First-principles data

When Ca3HfRh4 (space group P4/mmm, no. 123) is calculated with r²SCAN, the volume is 18.9 A^3/atom.

We ran r²SCAN on Cu2MoO4 (space group Fd-3m, no. 227) and found that its volume is 11.3 A^3/atom.

When Fr2(OH)Br (space group P21/m, no. 11) is calculated with r2SCAN+rVV10, the volume is 31.4 A^3/atom.

When La2Rh3Ga2 (space group Cmcm, no. 63) is calculated with r²SCAN, the volume is 20.2 A^3/atom.